First-principles data

crystal; symmetry; method; remark; result
rhombohedral Cs3Ag3Bi2; R-3m, no. 166; r2SCAN + SOC; -; "energy separation of the spin-split valence bands 0.00 meV; valence-band spin-splitting coefficient α 0.00 eV Å; CB spin splitting 0.00 meV; linear spin-splitting coefficient of the conduction band 0.00 eV Å"
cubic Ti3IrAl2N; Fd-3m, no. 227; r2SCAN meta-GGA; -; "optical absorption per unit volume of a small spherical particle in water between 400 and 700 nm 18 μm²/μm³; optical absorption per unit volume of a small spherical particle in water between 700 and 1350 nm 5.5 μm²/μm³"
trigonal Sr3Mn2HfO9; P-3m1, no. 164; HSE06 hybrid DFT; -; calculated energy band gap 3.17 eV
cubic PdGaGe; F-43m, no. 216; r2SCAN meta-GGA; -; volume 17.6 Å^3/atom
tetragonal Pt7ZnGe2; I4/mmm, no. 139; r2SCAN meta-GGA; -; "average Bader charge of Pt -0.36 e; average Bader charge of Zn 0.83 e; average Bader charge of Ge 0.85 e"
LaIrZn3; Cmcm; r2SCAN meta-GGA; -; "L* 80; redness (a*) 6; CIELAB b* 5; CIELAB chroma C* 8"
rhombohedral K2Ca(TeO3)2; R-3m, no. 166; r2SCAN meta-GGA; -; formation energy from the elements -1.83 eV atom⁻¹
tetragonal ZrIrPdGa; I-4m2, no. 119; r2SCAN meta-GGA; metallic, and in good metals electrons carry most of the heat; "ratio of bulk modulus to shear modulus 3.47; speed of sound (longitudinal) 4.74 km/s; transverse speed of sound 2.16 km/s; Debye-averaged speed of sound 2.44 km/s; Debye temp. 288 K; minimum phonon thermal conductivity 0.79 W/(m·K)"